First-principles data

| Compound | Space group | Case | Functional | Result |
|---|---|---|---|---|
| As1 Ge1 Mg1 Sb1 | Ama2, no. 40 | C2 atomic arrangement with 58% mixed pairs | OFR2 | density of states within about 0.4 eV of the Fermi level 0.270 states/eV per atom |
| La2 Ni1 O6 V1 | R3̄, no. 148 | under an applied pressure of 1.5 GPa | hybrid DFT (HSE06) | largest spin moment on one atom 1.697 μB |